Calculated properties

With r²SCAN, we obtain for the Frank partial of vacancy type in InAs (space group F-43m) (Burgers vector 1/3⟨111⟩, line along ⟨110⟩, fault plane (111), lowest core structure found, dipole array with cores 16 Å apart) (remark: not checked against measurements; the cell has little or no gap, so it may not be converged) a length of the shortest indium-arsenic bond at the In core of 2.59 Å, a max. In-As bond length, In core of 2.76 Å, a d_min(In-In) at the In core of 2.79 Å and a longest In–In bond length in the In dislocation core of 2.83 Å.